formula	system	functional	remark	result
amorphous SiO2 with 4.1 OH groups/nm²	C atom (in C7H11NZr; bonded to 3 H and N; one of 2 alike) of the adsorbed product of the step O-H* + O-Zr(C5H5)(NMe2)2* → (O)2Zr(C5H5)(NMe2)* + HNMe2 (earlier: ZrCp(NMe2)3 binds at O-H and loses NMe2 as HNMe2), adsorbed at a surface density of 0.69 × 10¹⁴ per cm²	r2SCAN ΔSCF on r2SCAN+rVV10 geometries	not checked against measurements; one small patch, and a learned potential made the glass; the surface is metastable, as it has a lower form; the product may have lower forms	C 1s CLS w.r.t. C coordinated to 3 H and 1 N in the free CpZr(NMe2)3 molecule 0.41 eV; initial-state part of the C 1s shift (relative to C bonded to 3 H and N in gaseous ZrCp(NMe2)3) 0.90 eV; final-state (screening) part of the C 1s shift (relative to C bonded to 3 H and N in gaseous ZrCp(NMe2)3) -0.49 eV
bare Si(100) p(2×2) surface with tilted dimers	C atom (bonded to H and 2 C; one of 4 alike) of intact adsorbed MgCp2, adsorbed at a surface density of 0.85 × 10¹⁴ per cm²	PBEsol ΔSCF on r2SCAN+rVV10 geometries	not checked against measurements; partly dissociated, with a bond stretched by over 18%; less sure, as electrons probably drifted into a level that the hole pulls down	C 1s binding energy shift relative to C bonded to H, 2 C and Mg in gas-phase MgCp2 -0.76 eV
clean (110)-oriented RuAl surface	C atom (in C2H5Zn; bonded to 3 H and C) of reacted ZnEt2 (split into C2H5Zn (on Ru) and C2H5 (on Ru)), adsorbed at a surface density of 1.00 × 10¹⁴ per cm²	r2SCAN ΔSCF on r2SCAN+rVV10 geometries	not checked against measurements; other products may be lower; a charge-transfer final state, so the main line may lie higher	C 1s core-level shift vs. C bonded to 3 H and C in gaseous DEZ (adsorbate-free surface work function added) -1.24 eV; final-state (screening) part of the C 1s shift (relative to C bonded to 3 H and C in gaseous ZnEt2, after adding the adsorbate-free surface's work function) -1.83 eV
Ru(0001)-(2×2) with 0.25 ML of O in hcp sites	C atom (in C4F5; bonded to F and C, and to O of the surface) of reacted hexafluorobutadiene (split into F (on Ru) and C4F5 (on O and Ru)), adsorbed at a surface density of 0.99 × 10¹⁴ per cm²	RPBE ΔSCF on r2SCAN+rVV10 geometries	not checked against measurements; other products may be lower	C 1s XPS chemical shift vs. C bonded to 2 F and C in C4F6 vapor with the adsorbate-free substrate's work function added -3.18 eV